Calculated properties

Within r2SCAN+rVV10//rev-vdW-DF2, the reaction HCOOH* → HCO* + OH* on Ru(0001) precovered with 1.9 (MeCp) per nm² (1.59 nm² cell) (remark: the same calculation in rev-vdW-DF2 missed its lab check on clean surfaces' barriers; an adsorbed state may be short-lived) is found to have a reverse reaction barrier with respect to separately adsorbed products of 1.04 eV.
2H-MoTe$_2$ (P63/mmc) substitutionally doped with oxygen to 2.6×10²⁰ cm⁻³ (1% of the tellurium sites) (layered bulk crystal, periodic neutral dopants, pristine r2SCAN+rVV10 cell, no SOC) was studied in TASK on r2SCAN+rVV10 geometries (remark: the same calculation in HSE06 missed its lab check; other states lie between the host-like edges), where its calculated Δ(E$_C$ − E$_V$) on doping for the host-like band edges equals -0.018 eV.
the aqueous cleavage of the Si-N bond of SiCl(OH)2-NHSiH3 (a cluster model of nitride with leftover Cl) by HF2⁻ with NH4⁺ (3 further explicit waters, etchant at 1 mol/L, its parts already together, associative path) was studied in LC-ωPBE-D3(BJ)/SMD//B3LYP-D4 (remark: this method missed its lab check), where its Gibbs free energy of the reactant complex relative to the separated reactants at 25 °C equals 14.3 kJ/mol, its Gibbs free energy difference ΔG at 25 °C of transition state 1 (Si-F formation accompanied by H transfer) with respect to the sum of the isolated reactants equals 47.3 kJ/mol, its Gibbs free energy of the first intermediate (adduct) relative to the separated reactants at 25 °C equals 12.3 kJ/mol, its free energy of the second transition state (2 hydrogen transfers) with respect to the isolated reactants at 25 °C equals 24.4 kJ/mol, its free energy of intermediate 2 (an adduct) with respect to the isolated reactants at 25 °C equals -0.4 kJ/mol and its ΔG(separated reactants → Si-N cleavage TS3) at 25 °C equals 11.2 kJ/mol.
Within r2SCAN+rVV10, the band of the symmetric C-H stretch of CH2 bonded to C and Zn (one mode per cell) at the reacting site after the step Hf-O-H* + ZnEt2 → Hf-O-ZnEt* + C2H6 (earlier: HfCl4 binds at O-H and loses Cl as HCl, then H2O replaces the grafted group's Cl with OH, releasing HCl (three times)) on SiO$_2$(101) (α-cristobalite, 4.9 single silanols/nm²) (lateral cell size 1.6 nm²) (remark: not checked against measurements; the product may have lower forms) is found to have an IR intensity per cell with the field normal to the surface of 8.4 km/mol.
Within r²SCAN, an O atom (bonded to 3 In and 2 Zn; 3.07 Å from the defect) at an O vacancy (charge +2; the missing O was bonded to 3 In and 1 Zn; nearest metals Zn at 2.0 Å, In at 2.4 Å, In at 2.5 Å, In at 2.6 Å and In at 3.3 Å) in amorphous In-Zn oxide (In:Zn = 2:1) (remark: not checked against measurements; a learned potential made the glass; without the cell's charged background, about 0.2 eV higher per unit of positive charge; with the core hole its sign may differ) is found to have an O 1s BE shift (initial state only) vs. mean O BE of the defect-free film of -0.02 eV and an initial-state contribution to the O 1s binding energy shift, referenced to the same atom with no defect present of 0.23 eV.
atomic N adsorbed on fluorinated MgO(111), with 13.1 bridging F per nm² (coverage of 1.09 × 10¹⁴ cm⁻²) was studied in ωB97M-V//r2SCAN+rVV10 (remark: not checked against measurements), where its energy of adsorption, negative when adsorption is favorable equals -0.06 eV and its adsorption energy relative to ½ N$_2$ equals 4.95 eV.
Within HSE06, interstitial Ru (Ru$_{\mathrm{i}}$) in zircon (ZrSiO$_4$) (remark: a lower state may be missing; less sure for a partly filled d or f shell; a charge may not be stable; an unsure finite-size correction; the carriers may be the host's own; the host's gap may be too narrow; this method missed its lab check) is found to have a (5+/4+) thermodynamic transition level above the valence band edge of 0.19 eV and a (5+/4+) thermodynamic transition level below the conduction band edge of 6.27 eV.
Within r2SCAN + T-matrix and Boltzmann transport, interstitial F (F$_{\mathrm{i}}$) in α-gallium sesquioxide (R-3c) (-1 charge state, 1 × 10²⁰ defects per cm³, excluding phonon scattering by free carriers) (remark: this method missed its lab check on dopants that give free carriers; the defect's scattering is probably a little low) is found to have an in-plane (⊥ c) lattice thermal conductivity at room temperature of 14.9 W/(m K) and a phonon thermal conductivity parallel to the c-axis at room temperature of 15.8 W/(m K).